Calculated properties

Q: What does LC-ωPBE + transition-state theory with a kT/h prefactor give for the •Si≡N3 defect near the interface of Si3N4 on polar-face GaN (1.0 Å into the amorphous Si3N4 from interface 2, the N face, (000-1), of GaN against Si3N4, total charge 0, reaction: Si• + H2O → Si-OH + H) (remark: one path at one site in one model; the released atom ends up bonded, not free; not checked against measurements)?
A: The log10 kf (kf in s⁻¹, ZPE-corrected) at 125 °C is 5.1 and the log10 kf (kf in s⁻¹, ZPE-corrected) at 400 °C is 8.5.

Task: estimate the r2SCAN + transition-state theory with a kT/h prefactor result for regular O site near the interface between amorphous In3GaZn2O8 and amorphous Al2O3 on top of it (1.1 Å into the amorphous In3GaZn2O8 from interface 1, total charge +1, reaction: O-H → H on another O, sought towards the channel's middle) (remark: one path at one site in one model; may include a change elsewhere in the stack; not checked against measurements).
Answer: log10 kf (kf in s⁻¹, ZPE-corrected) at 125 °C -9.6, log10 kf (kf in s⁻¹, ZPE-corrected) at 400 °C -0.2, base-10 logarithm of the reverse rate constant (s⁻¹) including zero-point energy at 125 °C 8.4 and base-10 logarithm of the reverse rate constant (s⁻¹) including zero-point energy at 400 °C 10.5

Q: What does RPBE + transition-state theory with a kT/h prefactor give for an O vacancy near the interface of SiO2 on Si0.75Ge0.25(001) strained to Si (5.7 Å into the amorphous SiO2 from interface 1, total charge 0, reaction: Si-Si + H2 → Si-H + H-Si) (remark: one path at one site in one model; not checked against measurements)?
A: The log10 kf (kf in s⁻¹, ZPE-corrected) at 125 °C is -8.8, the log10 kf (kf in s⁻¹, ZPE-corrected) at 400 °C is 0.3, the base-10 logarithm of the reverse rate constant (s⁻¹) including zero-point energy at 125 °C is -22.4 and the base-10 logarithm of the reverse rate constant (s⁻¹) including zero-point energy at 400 °C is -7.7.

Task: estimate the r2SCAN+rVV10 + transition-state theory with a kT/h prefactor result for a threefold-coordinated Si with two C and one N neighbours and an unpaired dangling bond, near the nitrided SiO2/4H-SiC(11-20) interface (0.6 Å into the 4H-SiC from interface 2, total charge 0, reaction: Si• + NH3 → Si-NH2 + H) (remark: one path at one site in one model; the bonds that change differ from those named; not checked against measurements).
Answer: log10 kf (kf in s⁻¹, ZPE-corrected) at 125 °C -6.0, log10 kf (kf in s⁻¹, ZPE-corrected) at 400 °C 1.9, base-10 logarithm of the reverse rate constant (s⁻¹) including zero-point energy at 125 °C 4.6 and base-10 logarithm of the reverse rate constant (s⁻¹) including zero-point energy at 400 °C 8.2